Simulation summary

Q: What does r²SCAN give for Mg2ZnSe2S (Cmc21)?
A: The maximum polar-mode LO frequency ω_LO is 377 cm⁻¹.

Task: estimate the r²SCAN result for Zr₅AgSn₃ (P6₃/mcm, #193).
Answer: centroid of the Zr-projected phonon DOS 148 cm⁻¹, centroid of the Ag-projected phonon DOS 92 cm⁻¹ and centroid of the Sn-projected phonon DOS 131 cm⁻¹